Computed values

crystal & symmetry & functional & remark & highest Γ-point phonon frequency [cm⁻¹] \\
\hline
GeO8SiZr2 & I-4, #82 & PBEsol & without LO-TO splitting & 841 \\